* homogeneous gas reaction in which SiH2(CH3)2 and AlH3 swap ligands to yield SiH3CH3 and AlH2(CH3): transition-state theory with Eckart tunneling on CCSD(T)//ωB97X-D3(BJ) (remark: not checked against measurements) log10(k∞/cm³ molecule⁻¹ s⁻¹) at 100 °C -26.2, log10(k∞/cm³ molecule⁻¹ s⁻¹) at 200 °C -23.6, log10(k∞/cm³ molecule⁻¹ s⁻¹) at 300 °C -21.8, log10(k∞/cm³ molecule⁻¹ s⁻¹) at 400 °C -20.5
* Ni_i in amorphous Zn2SiO4, most stable site in each amorphous cell, cell-averaged: HSE06 on r2SCAN geometries (remark: not checked against measurements; a learned potential made the glass) (+3/+2) defect level above the top of the valence band 0.35 eV, (+2/+1) defect level above the top of the valence band 3.21 eV
* CoCl2(10-14) surface, reaction Co(dmae)2* → Co vacancy + Co(dmae)2(g) (dmae = 2-dimethylaminoethoxide) at a top Co atom (originally bonded to 5 Cl), 1.49 nm² surface cell: rev-vdW-DF2//r2SCAN+rVV10 (remark: not checked against measurements) E_des(etch product) 2.16 eV
* a Ga dangling bond (backed by three As) with added OH near the interface of HfO2 on GaAs(110), 0.9 Å into the GaAs from interface 2, the lower (110) face of GaAs against HfO2: DFT-r2SCAN (remark: one site in one model; the site was built around H, so may be tight; a lower structure may be missing; the passivant also bonds to other atoms; not checked against measurements) Eb (positive if bound) relative to an isolated OH radical at fixed charge 0 4.55 eV, binding energy of OH (positive for bound) referenced to the free OH radical, EF at the valence-band maximum of GaAs 3.74 eV, binding energy (positive if bound) relative to a free OH radical, Fermi level at mid-gap of GaAs 4.16 eV, Eb (positive = bound) vs. free OH radical, EF = E_CBM of GaAs 4.55 eV
* clean (111) surface of iridium, band of the bend of CH bonded to two C and Ir (mixed with the bend of CH bonded to two C and Pt; the 2nd highest in wavenumber of 6 such; one mode per cell) at the reacting site after the step Pt(MeCp)Me3 → Pt(MeCp)Me2* + Me*, cell area 1.0 nm²: rev-vdW-DF2 (remark: not checked against measurements; other bonds also changed, which the equation doesn't show; the product may have lower forms) integrated IR absorption intensity per cell, polarised along the surface normal 0.1 km/mol
* beta-Si3N4 in P63/m, vacancy-hydrogen pair (V(N)–H(i)), N site type: 3 × Si at mean 1.73 Å, spin polarization 1 μB at q = +1 and 0 μB at q = 0, metastable minimum used for q = +1: HISS (remark: one charge is never the lowest (negative U); such values missed their lab check) emission bandwidth at 0 K for electron capture by a center of charge +1 0.69 eV
* GaN, magnesium-vacancy pair (Mg(Ga)–V(Ga)), N↑ − N↓ equivalent to 2 μB at q = 0 and 3 μB at q = -1, higher-lying local minimum at q = 0: HISS (remark: may be a broken-symmetry spin state; the spin is unsure; the carrier's state changes on the way, so the curve is extrapolated; the carrier changes its orbital on the way; such barriers missed their lab check, and real ones can be far lower) ΔEb for e⁻ capture (Marcus), initial charge state 0 1.17 eV
* amorphous Ga-Zn oxide (Ga:Zn = 5:1), O atom (neighbours Ga at 1.91 Å (which has 4 O), Ga at 1.93 Å (5 O), Ga at 1.99 Å (5 O)), defect-free, quenched sample 2, 1 eV broadening, energy scale calibrated to ZnO's measured peak: r2SCAN with a full core hole (remark: such values missed their lab check; a learned potential made the glass) O K-edge absorption onset at a cross section of 0.25 Mb 532.27 eV, O K-edge XAS intensity-weighted average energy (IWAE, 528–548 eV) 539.26 eV, O K-edge XAS peak position (1st of 3 peaks) 533.9 eV, absorption peak position E_peak at the O K edge (peak 2 of 3) 537.5 eV, oxygen K-edge NEXAFS peak position (3rd peak out of 3) 541.2 eV
* elementary step WOCl4* → WOCl3* + Cl* on the Si termination of tetragonal WSi2(112) at 12.1 nm⁻² O precoverage, surface cell area 1.24 nm²: harmonic transition-state theory on rev-vdW-DF2 (remark: this method missed its lab check on clean surfaces' barriers; the surface itself rearranges; it may split as it lands; the barrier may be far too high, as the path may not begin at the reactant's lowest pose; the layer rearranges into a higher form than its reference, and a lower one may exist; may include a further rebuilding of the surface; a lower path, on which other bonds change too, may exist) log10(kf/s⁻¹) at 200 °C -4.9, log10(kf/s⁻¹) at 300 °C -2.0, log10(kf/s⁻¹) at 400 °C 0.0
* GaP in F-43m, Te dopant on the P sublattice at the Ga-core Lomer dislocation (pure edge), Burgers vector 1/2⟨110⟩, line along ⟨110⟩, glide plane (001), core structure: 5/7 ring, one defect per 15.4 Å of line: HSE06 on r2SCAN geometries (remark: the same calculation in r2SCAN missed its lab check in Si; includes the potential of a charged line, which depends on the cell; the crystal between the cell's cores is strongly sheared) binding energy to the dislocation (positive = attractive) at a Fermi level 0.5 eV above the VBM 1.27 eV, binding energy to the dislocation (positive = attractive) at a Fermi level 1.59 eV above the VBM 1.27 eV
* AlN(0001), with NH2 on three in four of the top Al atoms and NH3 on the rest, then modified (NH2 replaced by Cl: 1.0 per nm²), recoil ejection of Cl from the surface, individual trajectory of chlorine recoiling perpendicularly outward from 0.22 Å below the slab's highest atom, initial kinetic energy 6.736 eV, 1 Cl–Al bond to the surface, 0 K, 1.00 nm² cell: r2SCAN molecular dynamics restoring force on Cl at 8.78 fs 1.22 eV/Å, restoring force on Cl at 17.78 fs 1.07 eV/Å, restoring force on Cl at 26.78 fs 1.03 eV/Å, restoring force on Cl at 37.28 fs 1.01 eV/Å, restoring force on Cl at 46.28 fs 0.92 eV/Å, restoring force on Cl at 58.28 fs 0.78 eV/Å
* isolated slab with 6 metal-atom layers built from bulk antipolar Pbca ZrO2 in the (001) orientation, indices w.r.t. 10.1×5.3×5.1 Å cell, O swapped for 2 F on both sides, 2× per side per 53 Å²: one-shot HSE06 on r2SCAN+rVV10 orbitals and geometries (remark: not checked against measurements; the k-mesh can miss a band edge) χ (bulk CBM, two-surface average) 3.59 eV
* m-HfO2 (111) slab in vacuum (P21/c, 6 cation layers), La-doped in the first subsurface cation layer, 2 La on Hf sites and 1 oxygen vacancy per 49 Å², unpassivated: PBEsol on r2SCAN+rVV10 geometries (remark: not checked against measurements) E_sol (from h-La2O3, releasing m-HfO2) 0.171 eV per La, E_vac offset change vs. undoped film (dopant-side face − far face) -0.81 eV
* ferroelectric orthorhombic (Pca2_1) Hf0.5Zr0.5O2(111) sandwiched between short-circuited Ir(111) electrodes, 6 cation planes thick, ordered alloy, fcc Ir strained to fit the film, abrupt single-domain model, polarization counted from cubic fluorite, with 1/2 O removed and 1/2 F added for each outermost cation at its top interface: r2SCAN+rVV10 (remark: not checked against measurements; such voltages were far off in lab checks, mostly with the wrong sign) built-in potential at zero displacement field (top minus bottom electron barrier) -0.21 V
* second intermediate in the aqueous cleavage of the Si-N bond of Si(NH2)2-NH in the ring Si(NH2)2NH(SiH2NH)3 (a cluster model of silicon nitride) by HF2⁻, 3 further explicit waters, etchant at 1 mol/L, associative path; at this point: adduct: ωB97M-V/SMD//B3LYP-D4 Wiberg bond order (WBO) of the silicon–nitrogen bond to the leaving group 0.37, IAO net charge q(Si) of the central atom 1.76 e, IAO charge on the leaving N -0.96 e, Wiberg bond index (WBI) for the new Si-F bond 0.48
* H interstitial in amorphous Ga-Zn-O (Ga:Zn = 1:1), sample #2 (162 atoms), Fermi level at the CBM, relative to ½H2: DFT-r2SCAN (remark: a learned potential made the glass; the activation energy is too high, to judge by measurements) sum of the lowest formation energy and the long-range migration barrier, charge +1 0.51 eV
* gas-phase formation of Al(CH3CH2O)(CH3)2 and H2 from AlH(CH3)2 and CH3CH2OH by protonolysis: ωB97M-V//ωB97X-D3(BJ) ΔrH(298 K) -132.7 kJ mol⁻¹, ΔrG(100 °C, 1 bar) -116.9 kJ mol⁻¹, ΔrG(200 °C, 1 bar) -112.3 kJ mol⁻¹, ΔrG(300 °C, 1 bar) -107.9 kJ mol⁻¹, ΔrG(400 °C, 1 bar) -103.6 kJ mol⁻¹
* gas-phase dissociative ionization e⁻ + Y(NHMe)3 → Y(NHMe)2⁺ + NHMe + 2 e⁻: PBE0-D3(BJ)//ωB97X-D3(BJ) (remark: not checked against measurements) thermochemical threshold Eth(0 K) 8.90 eV
* Ru in Fm-3m, under uniaxial tension along [210], all other stress components relaxed: DFT-r2SCAN [001] lateral strain at a longitudinal tensile strain of 1% -0.4 %, [001] lateral strain at a longitudinal tensile strain of 2.5% -1.0 %, [001] lateral strain at a longitudinal tensile strain of 5% -1.9 %
* MgZn7Se8 in F-43m, Rh on Mg's site, an ordered alloy: DFT-HSE06 d_min(Rh–Se), q = +1 2.39 Å, rhodium displacement from the lattice site in the +1 charge state 0.05 Å, d_min(Rh–Se), q = 0 2.48 Å, rhodium displacement from the lattice site in the 0 charge state 0.01 Å, d_min(Rh–Se), q = -1 2.50 Å, rhodium displacement from the lattice site in the -1 charge state 0.22 Å
* a Si dangling bond (backed by three N) with As in place of the Si near the interface of SiO2 on Si3N4, 6.8 Å into the amorphous Si3N4 from interface 1: DFT-HSE06 (remark: one site in one model; not checked against measurements) passivation reaction energy (negative if exothermic) exchanging atoms with grey As and Si (Fermi level at mid-gap of amorphous Si3N4) 2.77 eV
* substitutional In on an Si site near the amorphous SiO2/amorphous InGaZnO4 interface, 5.5 Å from interface 1 in a-SiO2, coordinated by 4 O: TASK (remark: one site in one model; shallow levels aren't counted) charge state stable throughout the band gap of amorphous InGaZnO4 -1 e
* β-Ga2O3 in C2/m, Mn on Ga's site, charge -1, spin 5/2, on the Ga site with 6 O at a mean 2.00 Å, about Cs symmetry, nucleus: Ga with 4 O at 1.80 to 1.87 Å, 3.27 Å from the atom with the most spin, mean of 2 alike: DFT-HSE06 (remark: the isotropic part lacks core polarization) smallest-magnitude principal value of the ⁶⁹Ga hyperfine tensor 4.96 MHz, gallium-69 hyperfine parameter along the principal axis of second-strongest coupling 5.58 MHz, ⁶⁹Ga A-tensor eigenvalue of largest magnitude 6.68 MHz
* isolated Pt adatom at the A-type step (square microfacet) of Cu(111): transition-state theory on r2SCAN+rVV10 (remark: this method missed its lab check on barriers; the adatom is metastable, as it's lower once it enters or rearranges the surface; the prefactor is assumed, and may be tenfold off; only a scale, as the barrier is under 3 kT) per-path rate constant for interlayer exchange down the step at 250 °C 1.3e+11 s⁻¹, per-path rate constant for interlayer exchange down the step at 400 °C 2.2e+11 s⁻¹
* O_i close to the Si(001)–Si2N2O boundary, 4.4 Å into a-Si2N2O from interface 1, 2 Si neighbours at q = 0, 3 Si neighbours at q = -2, EF = E_VBM(Si), vs. O2 molecules: DFT-HSE06 (remark: one site in one model; includes a wider rearrangement of the stack; not checked against measurements) ΔHf (q = 0) -1.79 eV
* isolated Mn atom on a graphene sheet under 1.5% in-plane biaxial tensile strain: transition-state theory on r2SCAN+rVV10 (remark: this method missed its lab check on barriers; only a scale, as the barrier is under 3 kT) site-to-site jump frequency per path along the easiest direction at 250 °C 2.2e+11 s⁻¹, site-to-site jump frequency per path along the easiest direction at 400 °C 4.1e+11 s⁻¹
* Ru2Al3 in I4/mmm, free-standing 1.26 nm thick (101) film, 21 atomic layers, both faces Al-terminated and cut 0.58 Å above the next Al layer, 300 K, current along [010]: PBEsol + non-self-consistent spin-orbit coupling on rescaled r2SCAN geometries (remark: not checked against measurements) conductance per unit width in the ballistic limit 8.54 G₀/nm, ballistic electrical conductance divided by cross-section area 0.525 ×10¹⁵ S/m², bulk-normalized ballistic conductance per area 1.07, conductivity relative to bulk at the same constant relaxation time 0.778
* a-In–Ga–Zn–O with cation ratio In:Ga:Zn = 1:3:6, In atom (bonded to 5 O; 3.19 Å from the defect) at interstitial H (charge -1; as a hydroxyl; nearest metals Zn at 2.6 Å, Zn at 2.7 Å, Zn at 2.9 Å, Ga at 3.0 Å and In at 3.2 Å): LAK on r2SCAN geometries (remark: such values missed their lab check, which had only other elements; a learned potential made the glass; it may ionize in a larger cell; metals trap two of the electrons, and in HSE06 such forms are almost never as stable as charge +1; the sign means little, as η is near 1) QCC C_Q for In-115 121 MHz
* ZnF2(101) surface, top Zn atom (originally bonded to 5 F) carrying 1 acac (the surface has 1 F fewer), 1.32 nm² surface cell: r2SCAN+rVV10 Bader charge of the Zn atom 1.50 e, total Bader charge of the ligands -0.62 e, displacement of the Zn atom toward the vacuum 0.20 Å, shortest Zn–surface bond length 2.01 Å, remaining surface coordination of the Zn atom, ligands excluded 4
* a-InGaO (In:Ga = 1:2), O atom (neighbours Ga at 1.87 Å (which has 5 O), In at 2.15 Å (6 O), Ga at 2.17 Å (5 O), In at 2.23 Å (5 O); 2.48 Å from the defect) at interstitial H (charge -1; as H on metal; nearest metals In at 1.8 Å, In at 2.0 Å, Ga at 2.7 Å, Ga at 2.9 Å and Ga at 3.0 Å): HSE06 on r2SCAN geometries (remark: such values missed their lab check; a learned potential made the glass; usually not the lowest form at this charge) ¹⁷O quadrupolar coupling constant C_Q -2.54 MHz, electric-field-gradient (EFG) asymmetry η 0.33
* α-cristobalite SiO2(101) slab bearing 4.9 single silanols (≡Si-OH) per square nanometer of surface, band of the O-H stretch of weakly hydrogen-bonded OH bonded to Si (the lower in wavenumber of 2 such; one mode per cell) at the reacting site after the step O-SiMe3* + MoO2Cl2 → O-MoO2Cl* + SiMe3Cl (earlier: SiMe3(NMe2) binds at O-H and loses NMe2 as HNMe2), cell area 1.6 nm²: DFT-PBEsol (remark: not checked against measurements; the product may have lower forms) integrated IR absorption intensity per cell, polarised along the surface normal 2.5 km/mol
* interstitial O near the interface of Al2O3 on cation-terminated In0.5Ga0.5As(001), 5.8 Å into the amorphous Al2O3 from interface 1, the upper cation-terminated (001) face of In0.5Ga0.5As against Al2O3, bonded to 2 Al + 1 O at charge 0, bonded to 3 Al at charge -2, Fermi level at the VBM of In0.5Ga0.5As, against O2 molecules: DFT-HSE06 (remark: one site in one model; not checked against measurements) ΔHf (q = 0) 1.19 eV